Simulation summary

compound, space group, method, theoretical band gap [eV], measured
BiNbC2, R3m, vdW-DF, 0.30, -
zinc-blende Si0.5Ge0.5, -, GFN1-xTB (tight binding), 0.34, "Si0.5Ge0.5 (alloy, amorphous): optical gap 1.43 eV (film, hydrogenated a-Si,Ge:H, about 50 at.% Ge, magnetron sputtered, Tauc plot)"